We ran PBEsol on Be2Cd2SeTe3 (space group Amm2) and found that its electron effective mass is 0.15 m_e. We ran r2SCAN on Cd4Pb2SSe5 (space group P3m1) and found that its electron effective mass is 0.23 m_e. When CaMgSe2 (space group R-3m) is calculated with GLLB-SC, the electron effective mass is 0.42 m_e. When RbTlAu2I4 (space group I222) is calculated with TASK, the electron effective mass is 2.28 m_e. We ran r2SCAN+SOC on Li2InScSe3S (space group P1) and found that its electron effective mass is 0.80 m_e. We ran revTPSS on Zn4S2SeTe (space group P3m1) and found that its electron effective mass is 0.14 m_e. We ran r2SCAN on Cd4SSe2Te (space group P3m1) and found that its electron effective mass is 0.10 m_e. When BiSb3P4Se4 (space group P1) is calculated with rVV10, the electron effective mass is 0.20 m_e. We ran HSE06 on HgHfF6 (space group R-3) and found that its electron effective mass is 0.70 m_e. We ran PBEsol on K2HgSiSe4 (space group I-42m) (remark: doubtful) and found that its electron effective mass is 0.51 m_e. When MgZnPtO4 (space group Imma) is calculated with r2SCAN, the electron effective mass is 0.47 m_e. We ran optB86b-vdW on Sc2SiGeO7 (space group Cm) and found that its electron effective mass is 2.19 m_e.